cubic NpO in Fm-3m
functional: HSE06 hybrid DFT
remark: doubtful
theoretical band gap: 0.0 eV

cubic Pd$_{2}$ZnIn in Fm-3m
functional: r2SCAN+D3(BJ)
theoretical band gap: 0.0 eV

orthorhombic MnCoCuNi in Pmmm
functional: r2SCAN meta-GGA
theoretical band gap: 0.0 eV

Mg4GaSn in P4/mmm, (101) surface, 7.6 Å film
functional: HISS
theoretical band gap: 0.0 eV

CoS2O6F2 in P-3
functional: HSE06 hybrid DFT
theoretical band gap: 4.9 eV

trigonal Cd$_{5}$HgTe$_{6}$ in P31m
functional: r2SCAN meta-GGA
theoretical band gap: 0.9 eV

orthorhombic Ta$_{3}$W$_{2}$C$_{5}$(010) surface in Immm, 6.6 Å film
functional: r2SCAN meta-GGA
theoretical band gap: 0.0 eV

NbWMo4 in Cmm2, (100) surface, 7.9 Å film
functional: mBEEF
theoretical band gap: 0.0 eV

rhombohedral Sc$_{2}$Zr$_{3}$Zn$_{2}$(11-20) surface in R3m, 9.5 Å film
functional: HSE03
theoretical band gap: 0.0 eV

tetragonal CuO in I4/m
functional: DFT (PBEsol)
theoretical band gap: 0.0 eV

orthorhombic HfMoN$_{2}$(100) surface in Pnma, 5.4 Å film
functional: HSE12s
theoretical band gap: 0.0 eV

tetragonal Sc$_{4}$Bi$_{2}$O(100) surface in I4/mmm, 8.6 Å film
functional: HISS
theoretical band gap: 0.0 eV